Simulation summary

We ran rev-vdW-DF2 on CH₂CCHNH₂ on the (101) face of Al/Cu-terminated θ-CuAl₂ and found that its shortest bond from adsorbate C to surface Al is 2.03 Å, its shortest bond from adsorbate C to surface Cu is 2.20 Å, its shortest bond from adsorbate N to surface Al is 2.02 Å, its longest C-H bond length within the adsorbate is 1.10 Å, its longest C-C bond length within the adsorbate is 1.49 Å and its C-N bond length within the adsorbate is 1.48 Å.
When Al(CH₃)₃ adsorbed on Al-terminated Al₃Ta(110) precovered with 5.7 I per nm² (in-plane cell area 1.4 nm²) is calculated with rev-vdW-DF2 (remark: the layer rearranges into a higher form than its reference, and a lower one may exist; it may split as it lands), the shortest bond from adsorbate C to surface Al is 2.09 Å and the longest Al-C bond length within the adsorbate is 2.25 Å.
When CC(O)CC(CF2)O adsorbed on Al/Cu-terminated η2-CuAl(001) (axes b < c < a) is calculated with rev-vdW-DF2, the shortest bond from adsorbate C to surface Al is 1.94 Å, the shortest bond from adsorbate C to surface Cu is 1.95 Å, the shortest bond from adsorbate O to surface Al is 1.78 Å, the longest C-C bond length within the adsorbate is 1.44 Å, the C-O bond length within the adsorbate is 1.36 Å and the C-F bond length within the adsorbate is 1.32 Å.